Computed values

- S diffusion along the Ir(111)/O-terminated α-quartz SiO2(0001) coincidence interface, matched at 13:4 surface cells, rotated by 13.9°, SiO2 strained by -0.4% and -0.4%: RPBE (remark: the same calculation in r2SCAN missed its lab check; an idealized interface) migration barrier of the pair of substitutional S and a vacancy on Ir sites (along [-101]) 2.41 eV, migration barrier of the pair of substitutional S and a vacancy on Ir sites (along [1-21]) 2.41 eV, migration barrier of the S interstitial or interstitialcy (along [-101]) 1.55 eV, migration barrier of the S interstitial or interstitialcy (along [1-21]) 1.55 eV